Calculated properties

silanol-terminated SiO2(101) in the α-cristobalite structure, αOH = 4.9 OH/nm² (single silanols only), reaction O-WCl4* + H2S → O-WCl3(SH)* + HCl (co-reactant's ligand exchange; following O-H* + WCl5 → O-WCl4* + HCl; the grafted W is bonded to one O and one OH of the surface), lateral cell area of 1.63 nm² by transition-state theory on HSE06-D3(BJ)//r²SCAN+rVV10 (remark: r2SCAN+rVV10 missed its lab check on barriers; the products lie above the transition state; the saddle may be that of another motion) → log10[k(400 °C)/s⁻¹], starting from the adsorbed state 7.6